First-principles data

Formula & Space group & Functional & Remark & Formation energy [eV/atom] \\
\hline
Ca₄In₂Mn₂O₁₁ & P4/mmm, No. 123 & DFT-PBE & not the ground state & -1.99 \\
Hg₂SnSe₄ & I4̄, No. 82 & DFT (LDA) & - & -0.27 \\
IrCoSi₄ & P4/mmm, No. 123 & BLYP & doubtful: it includes the strain energy of another functional's geometry & -0.22 \\
ScGaN2 & R-3m & DFT-PBEsol & doubtful: it includes the strain energy of another functional's geometry & -1.11 \\
LaSc₂S₄I & P4/mmm, No. 123 & DFT-PBE & - & -1.84 \\
ordered In₀.₅Ga₀.₅S & P3m1, No. 156 & PET-OMat-S+D3(BJ) (machine-learned potential) & - & -0.64 \\
AuCu3-type ScIn3 & Pm-3m & DFT (LDA) & - & -0.41 \\
TlCuAl₂O₄ & P6̄m2, No. 187 & SevenNet-l3i5 (machine-learned potential) & - & -2.01 \\
CdFeSeTe & R3m, No. 160 & PET-OMat-S (machine-learned potential) & not the ground state & -0.12 \\
Tl₄C₃ & R3̄m, No. 166 & PET-OMat-S (machine-learned potential) & - & 1.55 \\
ordered Sn₀.₂₅Ge₀.₂₅Si₀.₅Se₂ & Pmmm, No. 47 & PBE+D3 & - & -0.01 \\
Fe5Pt & P-3m1 & MACE-MPA-0 (machine-learned potential) & - & 0.08 \\
ordered In₀.₅Ga₀.₅P₀.₅Sb₀.₅ & I4̄m2, No. 119 & DFT-PBEsol & doubtful: it includes the strain energy of another functional's geometry & -0.12 \\
Au2Ga2SSe3 & P3m1 & PBEsol+D3(BJ) & doubtful: it includes the strain energy of another functional's geometry & -0.02 \\
Li₁₆Ta₂As₈O & R3̄, No. 148 & MACE-MPA-0 (machine-learned potential) & - & -0.77 \\
Re₂MoO₉ & P3̄m1, No. 164 & DFT-PBEsol & - & -1.78 \\